Calculated properties

Formula & Space group & Case & Functional & Remark & Result \\
\hline
magnesium aluminium oxide spinel & Fd$\bar{3}$m, No. 227 & Ru in an interstitial position ($\mathrm{Ru_{i}}$) & hybrid DFT (HSE06) & a lower state may be missing; this method missed its lab check & lowest stable charge -2 e \\
4H-carborundum & P6$_3$mc, No. 186 & C–Sc complex ($\mathrm{C_{i}}$–$\mathrm{Sc_{Si}}$), at the k site of Si, total magnetic moment 0 μ_B for q = +3 and 1 μ_B for q = +2 & HISS & the same atoms are lower as another defect; one charge is never the lowest (negative U); an unsure charge correction; such values missed their lab check & emission width at 0 K (electron capture at charge +3) 0.48 eV \\
Si(111), with one H on each top Si atom, then modified (added H: 10.4 per nm²) & - & recoil ejection of H from the surface, kick along the outward normal to the H atom, which has 1 H-Si bond to the surface and is outermost, 1.15 nm² cell at 0 K & r2SCAN molecular dynamics & this method missed its lab check on differences between elements' cohesive energies & threshold recoil energy 3.71 eV; ratio of the threshold recoil energy to the frozen-atom removal energy 1.01 \\
alpha-gallium mononitride & - & P–Ca complex ($\mathrm{P_{N}}$–$\mathrm{Ca_{Ga}}$), total spin moment of 0 μB in the +1 charge state and 1 μB in the 0 charge state, with a metastable structure in the +1 charge state & HISS & it has rearranged away from the named sites & mass-weighted displacement ΔQ between the charge states (+1/0) 12.80 amu^½ Å; largest displacement of an atom between the charge states (+1/0) 1.03 Å \\